DFT results

HSE06 predicts that Mg₄MnTe₄S (space group No. 82) has a theoretical band gap E_g of 3.22 eV.
r²SCAN predicts that YAsO₃ (space group No. 14) has a volume per atom of 13.6 Å3/atom.
r²SCAN gives the (001) surface of ZnAlNOF₆ (space group No. 12) a valence band maximum below the vacuum level of 7.61 eV.
r2SCAN+U predicts that TaVO5 (space group P21/c) has an ε_inf of 4.44.
r²SCAN gives NaBaTiTaO₆ (space group No. 160) a theoretical band gap E_g of 2.61 eV.
r2SCAN+rVV10 gives Cs₄Te₃S₃ (space group No. 4) a crystallographic density D_x of 4.43 g/cm3, an E_hull (compound itself excluded from the hull) of 11 meV/atom and a cohesive energy (E_coh) of 2.99 eV per atom.
r²SCAN predicts that the (111̄) surface of LiGe (space group No. 10) has a surface energy σ of 0.55 J/m^2.
GW (G₀W₀@r2SCAN) predicts that AlN has a theoretical band gap E_g of 6.37 eV. Experiment gives it a band gap of 6.2 eV (2H, direct).
HSE06 predicts that In₄S₃ (space group No. 58) has a theoretical band gap E_g of 1.03 eV.
r²SCAN predicts that MgZrN₂ (space group No. 141) has a G of 143 GPa and a Young's modulus of 345 GPa.
r2SCAN+rVV10 with the gap of HSE06, with independent particles predicts that zinc-blende ZnS (space group F-43m) has a k_film(193 nm) of 0.80 and a n_film(193 nm) of 3.17.
r2SCAN+rVV10 gives Rb₂BaGeTe₄ (space group No. 121) a net magnetization of 0.00 μB/atom.